DFT results

According to r2SCAN-D4//ωB97X-D3(BJ), the gas-phase ion-pair formation e⁻ + Ni(EtCp)F → NiF⁻ + EtCp⁺ + e⁻ (remark: not checked against measurements; a ground state's spin is unsure) has a 0 K thermochemical threshold energy of 9.98 eV.
At the r2SCAN-D4//ωB97X-D3(BJ) level, the gas-phase ion-pair dissociation e⁻ + CHFClI → CHFI⁺ + Cl⁻ + e⁻ (remark: not checked against measurements) shows a 0 K thermochemical threshold energy of 7.89 eV.
According to r2SCAN-D4//ωB97X-D3(BJ), the gas-phase ion-pair dissociation e⁻ + HfOCl → HfO⁺ + Cl⁻ + e⁻ (remark: not checked against measurements) has a 0 K thermochemical threshold energy of 8.80 eV.
At the r2SCAN-D4//ωB97X-D3(BJ) level, the gas-phase dissociative ionization e⁻ + Zr(NMe2)2 → Zr(NMe2) + NMe2⁺ + 2 e⁻ (remark: not checked against measurements; a ground state's spin is unsure; the ion is taken intact, though it has a lower isomer) shows a 0 K thermochemical threshold energy of 12.44 eV.
According to B2GP-PLYP-D3(BJ)//ωB97X-D3(BJ), the ionizing electron–RuH₂(CO) collision producing RuH₂ + CO⁺ + 2e in the gas phase (remark: not checked against measurements) has a 0 K thermochemical threshold energy of 16.75 eV.
According to ωB97M-V//ωB97X-D3(BJ), the gas-phase dissociative electron attachment e⁻ + i-C4H10 → tBu + H⁻ (parent molecule: isobutane) (remark: not checked against measurements) has a 0 K thermochemical threshold energy of 3.28 eV.
According to PBE0-D3(BJ)//ωB97X-D3(BJ), the gas-phase dissociative electron attachment e⁻ + Si(nBu)Cl2 → SiCl2⁻ + nBu (remark: not checked against measurements) has a 0 K thermochemical threshold energy of 0.75 eV.
At the B2GP-PLYP-D3(BJ)//ωB97X-D3(BJ) level, the gas-phase dissociative electron attachment e⁻ + BH3(SMe2) → BH2(SMe2)⁻ (as loosely held pieces) + H (remark: not checked against measurements) shows a 0 K thermochemical threshold energy of 2.42 eV.